[r²SCAN] NbIn3 (I4/mmm): enthalpy of formation = -0.03 eV/atom
[PBEsol+DMFT] F₆RhZn (R3̄, #148): largest screened d-shell local moment in the paramagnetic phase = 0.913 μB, largest instantaneous d-shell moment m_inst = 1.344 μB
[LDA] SeSn₃Te₂ (P3̄m1, #164): enthalpy of formation = -0.32 eV/atom
[PBEsol] Al₇Pt₄Sn (P4̄3m, #215): bulk modulus K = 138 GPa